Simulation summary

Si, nearest-neighbor $\mathrm{Se_{Si}}$–$\mathrm{H_{i}}$ pair; r²SCAN; charge-state transition level (0/1+) referenced to the VBM 0.76 eV
HfZrO4 (Pc), W on Hf's site next to interstitial H, an ordered alloy; HSE06 (remark: some electrons of W_Hf–H_i(-3) may be the host's own); charge-state transition level (3-/2-) referenced to the VBM 4.91 eV; charge-state transition level (3-/2-) under the CBM 0.68 eV